{"formula": "InP", "sg": "F-43m", "case": "substitutional S on the P site at the P-core 30° Shockley partial, Burgers vector 1/6⟨112⟩, line along ⟨110⟩, glide plane (111), core structure: glide set, with its core atoms paired along the line, one defect per 16.7 Å of line", "xc": "DFT-r2SCAN", "distance from S to its nearest atom (in the bulk, charge +1) [Å]": 2.65, "Löwdin charge of S (in the bulk, charge +1) [e]": -0.28}